First-principles data

Q: What does the Hubbard-I limit (on PBEsol, with multiplets scaled as the lanthanides' are) give for B4NpOs in Cmmm, orthorhombic?
A: The valency of the f-element ion within the Hubbard-I approximation is 3 and the Hubbard-I charge-transfer energy ΔCT (filled bands → f shell) is 4.1 eV.

Task: estimate the r²SCAN result for behierite (BO4Ta).
Answer: E_form -2.9 eV per atom

Task: estimate the PBE+D3 result for GaO6TaZr in P42nm, tetragonal.
Answer: magnetic moment per atom 0.0 μB/atom

Q: What does r²SCAN+rVV10 give for CdCl6Sn in R-3, rhombohedral?
A: The magnetic moment per atom is 0.0 μB/atom.

Task: estimate the RPBE result for the (0001) facet of hexagonal Cu5Gd.
Answer: dissociative adsorption barrier of gas-phase NH3 (RPBE) 0.37 eV, ΔE‡(NH3* dissociation, RPBE) 0.96 eV, transition-state energy ETS for dissociative adsorption of NH3 with the RPBE functional 0.37 eV, adsorption energy of intact NH3 (RPBE) -0.59 eV and dissociative chemisorption energy of NH3 with fragments on neighbouring sites at the RPBE level -0.40 eV

Q: What does PBE give for the Y-doped Pd Σ11(113) grain boundary?
A: The grain boundary energy (GBE) is 0.188 J/m^2, the embrittling potency ΔE_emb is 0.042 eV per solute, the E_seg of the least bound solute is -0.285 eV and the excess free volume per unit boundary area is 0.730 Å.

Q: What does r²SCAN+rVV10 give for monoclinic AlNbO4?
A: The magnetic moment per atom is 0.0 μB/atom.

Task: estimate the r²SCAN+rVV10 result for Cd2F2O in P-3m1, trigonal.
Answer: volume 13 A^3/atom